Calculated properties

Calculations on CsRbPb<sub>2</sub>STe<sub>2</sub> [Cm] with DFT-LDA (remark: doubtful: it includes the strain energy of another functional's geometry) yield a ΔH<sub>mix</sub> relative to Cs<sub>2</sub>Pb<sub>2</sub>STe<sub>2</sub> (C2/m) and Rb<sub>2</sub>Pb<sub>2</sub>STe<sub>2</sub> (C2/m) of 3.041 meV/atom.